DFT results

Calculations on C4H2CdN2O2 (C2/c) with r²SCAN+rVV10 yield a nearest neighbours (C–H) of 1.08 Å, a nearest neighbours (C–O) of 1.29 Å, a nearest neighbours (C–N) of 1.33 Å and a nearest neighbours (Cd–N) of 2.26 Å. Calculations on monoclinic Ga2MgS4 (C2/c) with r²SCAN shifted to the HSE06 gap yield a refractive index at long wavelengths of 2.28, an electronic permittivity of 5.21, a refractive index at 589 nm of 2.38, a birefringence at long wavelengths of 0.056, a birefringence at 589 nm of 0.065 and a Abbe number of 18.